DFT results

Ag1 Al6 Ca1 in P4/mmm, neutral Va_Ca, 32-atom supercell, elemental reference states by SevenNet-l3i5 (machine-learned potential) => defect formation energy 2.28 eV
GaAl2Sb3 in P2, neutral Ga vacancy, 24-atom cell, from the pure elements by optB88-vdW (remark: doubtful: it includes the strain energy of another functional's geometry) => defect formation energy 2.17 eV
Cu2 Hf1 Se4 Tl2 in C2/m, neutral Va_Se (4-fold site), 27-atom supercell, elemental reference states by r2SCAN+rVV10 (remark: doubtful: it includes the strain energy of another functional's geometry) => defect formation energy 2.65 eV
Nb2PtGa3 in P63/mmc, neutral Nb vacancy, 36-atom cell, from the pure elements by PET-OMAD-S (machine-learned potential) => defect formation energy 2.21 eV
Au7 Ni1 in Fm-3m, neutral Va_Au (next to 12 Au), supercell of 32 atoms, under nickel-rich conditions by hybrid DFT (HSE06) (remark: doubtful: it includes the strain energy of another functional's geometry) => defect formation energy 0.60 eV
Ba2PdCu3Sb4 in P-4m2, neutral Ba vacancy, 30-atom cell, from the pure elements by r2SCAN+SOC (remark: doubtful: it includes the strain energy of another functional's geometry) => defect formation energy 3.99 eV
ordered Ta0.5Nb0.5Ru2Rh in Pmm2, neutral Va_Nb, 32-atom supercell, elemental reference states by hybrid DFT (HSE06) (remark: doubtful: it includes the strain energy of another functional's geometry) => defect formation energy 5.51 eV
Ag1 Al1 Se2 in P-4m2, neutral Ag_Se, 32-atom supercell, elemental reference states by hybrid DFT (HSE06) => defect formation energy 3.73 eV
C6 Hf2 Ta3 V1 in P3m1, neutral Va_Ta (site 2 of 3), 48-atom supercell, elemental reference states by DFT (r2SCAN) => defect formation energy 5.28 eV
CdZn3S2Se2 in Pm, neutral S-on-Cd antisite, 32-atom cell, from the pure elements by DFT (r2SCAN) => defect formation energy 3.71 eV
C2 N6 Ti7 V1 in P1, neutral Va_Ti (site 7 of 7), 32-atom supercell, elemental reference states by DFT-PBEsol => defect formation energy 5.52 eV
Al1 La1 Y1 Zn1 in F-43m, neutral Va_La, 32-atom supercell, elemental reference states by DFT-PBEsol => defect formation energy 2.13 eV
Ge11 Sn3 in R3m, neutral Va_Ge (site 7 of 11), supercell of 42 atoms, under germanium-rich conditions by rev-vdW-DF2 (remark: doubtful: it includes the strain energy of another functional's geometry) => defect formation energy 0.27 eV
P3 Ti5 in P63/mcm, neutral Va_Ti (8-fold site), supercell of 32 atoms, under phosphorus-rich conditions by optB86b-vdW (remark: doubtful: it includes the strain energy of another functional's geometry) => defect formation energy -0.17 eV
La1 Nb1 O8 Zr2 in C2, neutral Va_Zr (4-fold site), 24-atom supercell, elemental reference states by AM05 (remark: doubtful: it includes the strain energy of another functional's geometry) => defect formation energy 14.81 eV
O4 Ta1 W1 in Cm, neutral W_Ta, 36-atom supercell, elemental reference states by HSE06+D3(BJ) (remark: doubtful: it includes the strain energy of another functional's geometry) => defect formation energy 1.19 eV
Al2 N8 Sn3 Zn3 in P-4, neutral Va_Al (site 2 of 2), 32-atom supercell, elemental reference states by r2SCAN+D3(BJ) (remark: doubtful: the cell, or its vacuum, may be too small for this result) => defect formation energy 9.24 eV
ordered BaGa0.5Al0.5 in R3m, neutral Va_Ga, 28-atom supercell, elemental reference states by r2SCAN+rVV10 (remark: doubtful: it includes the strain energy of another functional's geometry) => defect formation energy 2.37 eV
Nb1 Ni1 Ta1 in Fmmm, neutral Va_Ta, 36-atom supercell, elemental reference states by DFT-PBEsol => defect formation energy 3.36 eV
Co1 Mn2 Mo1 in Fm-3m, neutral Co_Mn, 32-atom supercell, elemental reference states by PET-OMat-S (machine-learned potential) => defect formation energy 0.50 eV
Ca1 La6 Te8 in I4/mmm, neutral H_i, 30-atom supercell, elemental reference states by mBEEF (remark: doubtful: it includes the strain energy of another functional's geometry) => defect formation energy -0.01 eV
Cu13 Pd3 in Amm2, neutral Pd_Cu (site 6 of 7), supercell of 32 atoms, under palladium-rich conditions by DFT (r2SCAN) => defect formation energy -0.13 eV
BaCu2GaSe4 in I-42m, neutral Ga-on-Cu antisite, 32-atom cell, from the pure elements by DFT (r2SCAN) => defect formation energy -1.02 eV
Ag1 As2 Ce1 in P4/nmm, neutral Va_Ce, 32-atom supercell, elemental reference states by PET-OMat-S (machine-learned potential) => defect formation energy 4.12 eV